First-principles data

## N dangling bond (backed by two Si) near the interface of Si₃N₄ on Si(001), 4.1 Å into the amorphous Si3N4 from interface 2, total charge +1, reaction: N-H + H on an anion → bare N + H2
DFT (r2SCAN) results
remark: one path at one site in one model; more than one step, with one saddle converged; the reactants have a lower arrangement; only H's modes are counted; not checked against measurements
ΔE_ZPE‡ (forward, H): -0.250 eV
ZPE correction to the forward barrier (D): -0.177 eV
zero-point contribution to the barrier of the back reaction with hydrogen: -0.060 eV
ΔZPE of the reverse barrier with deuterium: -0.042 eV
zero-point energy correction to the reaction energy, with hydrogen: -0.190 eV
reaction-energy shift from zero-point motion for ²H: -0.135 eV

## non-defect O atom near the interface of a-InGaZnO₄ with an a-SiO₂ overlayer (interface model 2), 1.7 Å into the amorphous SiO2 from interface 1, total charge +1, reaction: O-H → H on another O, sought towards the channel's middle
DFT (r2SCAN) results
remark: one path at one site in one model; the start is hardly a minimum; only H's modes are counted, with one too many at the saddle; not checked against measurements
ΔE_ZPE‡ (forward, H): -0.031 eV
ZPE correction to the forward barrier (D): -0.022 eV
zero-point contribution to the barrier of the back reaction with hydrogen: -0.062 eV
ΔZPE of the reverse barrier with deuterium: -0.044 eV
zero-point energy correction to the reaction energy, with hydrogen: 0.030 eV
reaction-energy shift from zero-point motion for ²H: 0.021 eV

## a Si dangling bond (backed by two O and one Si) near the interface of SiO2 on Si0.75Ge0.25(110) strained to Si, 1.4 Å into the amorphous SiO2 from interface 1, total charge 0, reaction: Si-H + HF → Si-F + H2
DFT (r2SCAN) results
remark: one path at one site in one model; the products have a lower arrangement; only H's modes are counted; not checked against measurements
ΔE_ZPE‡ (forward, H): -0.137 eV
ZPE correction to the forward barrier (D): -0.097 eV
zero-point contribution to the barrier of the back reaction with hydrogen: -0.027 eV
ΔZPE of the reverse barrier with deuterium: -0.019 eV
zero-point energy correction to the reaction energy, with hydrogen: -0.110 eV
reaction-energy shift from zero-point motion for ²H: -0.078 eV

## a Ge dangling bond (backed by two Si and one Ge) near the interface of SiO2 on relaxed Si0.25Ge0.75(001), 0.9 Å into the Si0.25Ge0.75 from interface 1, total charge 0, reaction: Ge• + H2 → Ge-H + H
DFT (r2SCAN) results
remark: one path at one site in one model; the released atom ends up bonded, not free; only H's modes are counted; the same calculation in HSE06 missed its lab check
ΔE_ZPE‡ (forward, H): -0.090 eV
ZPE correction to the forward barrier (D): -0.064 eV
zero-point contribution to the barrier of the back reaction with hydrogen: -0.165 eV
ΔZPE of the reverse barrier with deuterium: -0.117 eV
zero-point energy correction to the reaction energy, with hydrogen: 0.075 eV
reaction-energy shift from zero-point motion for ²H: 0.053 eV

## O vacancy in the vicinity of the a-InGa₃Zn₂O₈/a-Al₂O₃ interface, 2.0 Å into the amorphous Al2O3 from interface 1, total charge +1, reaction: H in the O vacancy → the vacancy + H on a nearby anion
DFT (r2SCAN) results
remark: one path at one site in one model; the products have a lower arrangement; only H's modes are counted; not checked against measurements
ΔE_ZPE‡ (forward, H): -0.077 eV
ZPE correction to the forward barrier (D): -0.055 eV
zero-point contribution to the barrier of the back reaction with hydrogen: -0.158 eV
ΔZPE of the reverse barrier with deuterium: -0.112 eV
zero-point energy correction to the reaction energy, with hydrogen: 0.081 eV
reaction-energy shift from zero-point motion for ²H: 0.057 eV

## an N dangling bond (backed by three Ga) near the interface of SiO2 on the polar faces of GaN, 0.8 Å into the GaN from interface 2, the N face, (000-1), of GaN against SiO2, total charge +1, reaction: N-H + H on an anion → bare N + H2
DFT (r2SCAN) results
remark: one path at one site in one model; a higher saddle may be missing; only H's modes are counted; not checked against measurements
ΔE_ZPE‡ (forward, H): -0.267 eV
ZPE correction to the forward barrier (D): -0.189 eV
zero-point contribution to the barrier of the back reaction with hydrogen: 0.044 eV
ΔZPE of the reverse barrier with deuterium: 0.031 eV
zero-point energy correction to the reaction energy, with hydrogen: -0.311 eV
reaction-energy shift from zero-point motion for ²H: -0.220 eV

## V_O near the Al₂O₃/GaAs(001) interface (Ga-terminated GaAs), 2.5 Å into the amorphous Al2O3 from interface 1, the upper cation-terminated (001) face of GaAs against Al2O3, total charge +1, reaction: H in the O vacancy → the vacancy + H on a nearby anion
DFT (r2SCAN) results
remark: one path at one site in one model; may include a change elsewhere in the stack; only H's modes are counted; not checked against measurements
ΔE_ZPE‡ (forward, H): -0.076 eV
ZPE correction to the forward barrier (D): -0.054 eV
zero-point contribution to the barrier of the back reaction with hydrogen: -0.123 eV
ΔZPE of the reverse barrier with deuterium: -0.087 eV
zero-point energy correction to the reaction energy, with hydrogen: 0.047 eV
reaction-energy shift from zero-point motion for ²H: 0.033 eV

## unsaturated bond on a Ga atom bonded to three As atoms, close to the interface of HfO₂ on GaAs(110), 1.0 Å into the GaAs from interface 1, the upper (110) face of GaAs against HfO2, total charge 0, reaction: Ga• + H2 → Ga-H + H
DFT (r2SCAN) results
remark: one path at one site in one model; the H2 is bound to the site; the released atom ends up bonded, not free; the products have a lower arrangement; only H's modes are counted; not checked against measurements
ΔE_ZPE‡ (forward, H): -0.101 eV
ZPE correction to the forward barrier (D): -0.072 eV
zero-point contribution to the barrier of the back reaction with hydrogen: -0.077 eV
ΔZPE of the reverse barrier with deuterium: -0.054 eV
zero-point energy correction to the reaction energy, with hydrogen: -0.025 eV
reaction-energy shift from zero-point motion for ²H: -0.017 eV